{"compound": "WRuPtNi intermetallic", "space_group": "I-4m2", "method": "r2SCAN+rVV10", "formation energy [eV atom⁻¹]": -0.15}
{"compound": "magnesium cadmium zinc oxide (Mg2CdZnO4)", "space_group": "I-42m", "method": "AM05", "formation energy [eV atom⁻¹]": -1.88}
{"compound": "BaAs2InS4", "space_group": "I222", "method": "r2SCAN+SOC", "remark": "doubtful: it includes the strain energy of another functional's geometry", "formation energy [eV atom⁻¹]": -0.76}
{"compound": "calcium silver gold antimonide (Ca2AgAu4Sb3)", "space_group": "P-4m2", "method": "DFT (PBEsol)", "formation energy [eV atom⁻¹]": -0.44}
{"compound": "Sc4SiSeS2", "space_group": "P2/m", "method": "DFT (PBEsol)", "formation energy [eV atom⁻¹]": -1.64}
{"compound": "Zr4AgGa intermetallic", "space_group": "I422", "method": "MACE-MPA-0 (machine-learned potential)", "formation energy [eV atom⁻¹]": -0.20}
{"compound": "hafnium tantalum nitride (HfTa3N4)", "space_group": "Pmmm", "method": "PET-OMAD-S (machine-learned potential)", "formation energy [eV atom⁻¹]": -1.30}
{"compound": "TiHfGe2O8", "space_group": "Cmmm", "method": "OFR2", "remark": "doubtful: it includes the strain energy of another functional's geometry", "formation energy [eV atom⁻¹]": -2.53}
{"compound": "Cd2SiSeS3", "space_group": "P1", "method": "PET-OMAD-S (machine-learned potential)", "formation energy [eV atom⁻¹]": -0.61}
{"compound": "Cu2ScYO2Te2", "space_group": "P4mm", "method": "MACE-MPA-0 (machine-learned potential)", "formation energy [eV atom⁻¹]": -1.80}
{"compound": "yttrium gold oxide (YAuO2)", "space_group": "R-3m", "method": "DFT (PBEsol)", "formation energy [eV atom⁻¹]": -2.28}
{"compound": "Ba2Sr2Mg4SiGe3", "space_group": "I4mm", "method": "PET-OMat-S (machine-learned potential)", "formation energy [eV atom⁻¹]": -0.49}
{"compound": "lanthanum aluminum tantalum oxide (LaAlTa2O8)", "space_group": "Imm2", "method": "r2SCAN meta-GGA", "formation energy [eV atom⁻¹]": -3.18}
{"compound": "vanadium niobium nitride (VNb2N3)", "space_group": "Cm", "method": "BEEF-vdW", "formation energy [eV atom⁻¹]": -1.06}
{"compound": "Li3SbSe3S", "space_group": "Cm", "method": "rev-vdW-DF2", "formation energy [eV atom⁻¹]": -0.79}
{"compound": "W2MoB2", "space_group": "P4/mbm", "method": "MS1", "formation energy [eV atom⁻¹]": -0.23}